Simulation summary

Ru₂CuAl (Fm3̄m)
functional: PBEsol
remark: without LO-TO splitting
highest zone-center phonon frequency: 339 cm-1

CuAl2-type iron digermanide
functional: r2SCAN
remark: without LO-TO splitting
highest zone-center phonon frequency: 308 cm-1

Sr₂Sc₂O₅ (C2/m)
functional: SevenNet-0 (machine-learned potential)
remark: without LO-TO splitting
highest zone-center phonon frequency: 587 cm-1

D03 Cu₃Al, -1% biaxial strain in the (111) plane
functional: HSE06
remark: without LO-TO splitting
highest zone-center phonon frequency: 294 cm-1

Zn₃WN₄ (I4̄2m)
functional: PET-OMat-S (machine-learned potential)
remark: without LO-TO splitting
highest zone-center phonon frequency: 850 cm-1

HfIrAu2 (P4/mmm)
functional: PET-OMAD-S (machine-learned potential)
remark: without LO-TO splitting
highest zone-center phonon frequency: 159 cm-1

RbNbSe3 (Cmc21), +1% biaxial strain in the (001) plane
functional: SevenNet-l3i5 (machine-learned potential)
remark: without LO-TO splitting
highest zone-center phonon frequency: 297 cm-1

CsLi2AsBr6 (R-3)
functional: PBEsol
remark: without LO-TO splitting
highest zone-center phonon frequency: 292 cm-1